Simulation summary

CuAgN2C2O2 (space group C2/m) | r2SCAN+D3(BJ) | hole mass (harmonic mean over directions) 1.038 m_e | highest zone-centre vibration of the computed cell 2188 cm⁻¹
B3AlPSb3 (space group R3m, rhombohedral) | PET-OMAD-S (machine-learned potential) (remark: without LO-TO splitting) | highest zone-center phonon 614 cm-1
ScInN2 (space group P3m1, trigonal), uniaxial [1-100] strain of -4.5%, laterally clamped | MS-B86bl | computed band gap 1.43 eV
Sc2MnAuC (space group P4/mmm, tetragonal), at p = 6 GPa | DFT (r2SCAN) (remark: not the ground state) | volume 15.4 Å³/atom
Ti2V2C3 (space group I4/mmm) | DFT (PBEsol) | formation energy -0.67 eV/atom
SnSeTe (space group P-3m1, trigonal), +1.5% equibiaxial strain in (0001) | DFT (LDA) | volume 26.3 Å³/atom
La2Br4ICl (space group Amm2) | HISS | transverse speed of sound in a polycrystal 1.200 km/s | elastic Debye temperature 120.6 K
Y4ZnGa3 (space group P4/mmm) | PET-OMat-S (machine-learned potential) (remark: without LO-TO splitting) | highest zone-center phonon 206 cm-1
SrGeF6 (space group R-3m, rhombohedral) | DFT (PBEsol) | elastic constant C13 38.24 GPa | elastic constant C33 145.7 GPa | elastic constant C44 26.49 GPa | Poisson's ratio (Hill average) 0.342 | longitudinal speed of sound in a polycrystal 4.514 km/s | transverse speed of sound in a polycrystal 2.211 km/s
BaRh2GeAs (space group I4mm), +3% biaxial strain in the (001) plane | rev-vdW-DF2 | density of states within about 0.2 eV of the Fermi level 0.612 states/eV per atom | energy relative to the unstrained cell 15.59 meV/atom | mean in-plane stress, positive in tension 3.418 GPa
ScAgSe2 (space group P3m1, trigonal) | DFT (PBEsol) | elastic Debye temperature 208.1 K
CdZn3Se2Te2 (space group Cm) | MS0 (remark: doubtful: it includes the strain energy of another functional's geometry) | formation energy -0.53 eV/atom
WAgNi4 (space group F-43m, cubic) | DFT (LDA) | density of states within about 0.2 eV of the Fermi level 0.948 states/eV per atom
Ca6MgCd3In2 (space group I4mm, tetragonal) | DFT (PBEsol) | lowest optical phonon at the zone centre (negative if imaginary) 35.15 cm⁻¹
GaAlS2Se (space group Cm, monoclinic), +1% equibiaxial strain in (100) | DFT (PBEsol) | volume 22.8 Å³/atom
CaSe (space group R3m) | GW (G0W0@HSE06) | computed band gap 4.06 eV [experiment: CaSe (NaCl type, Fm-3m): band gap 3.85 eV (single crystal, 2 K, indirect, X conduction band to Gamma valence band)]
LaRuCoAs2 (space group I-4m2) | HSE12+SOC | computed band gap 0.00 eV
Ba2FeGa (space group R3m) | DFT (PBEsol) | formation energy 0.05 eV/atom
Al6Si5 (space group R-3c, rhombohedral) | MACE-MPA-0 (machine-learned potential) | lowest optical phonon at the zone centre (negative if imaginary) 65.35 cm⁻¹
InAl4As2Sb3 (space group Cm, monoclinic), uniaxially strained by +2% along [010] | hybrid DFT (HSE06) | lowest optical phonon at the zone centre (negative if imaginary) 47.94 cm⁻¹
Eu4SSe2Te (space group Cmmm) | SevenNet-l3i5 (machine-learned potential) | volume 29.5 Å³/atom
Ga2AlAs3 (space group P3m1, trigonal) | DFT (LDA) | volume 22.3 Å³/atom
thortveitite (Sc2Si2O7), +1.2% equibiaxial strain in (001) | DFT (PBEsol) | static dielectric constant 10.7
Cd2GeSiN4 (space group I-4, tetragonal) | DFT (PBEsol) | computed smallest direct gap 1.626 eV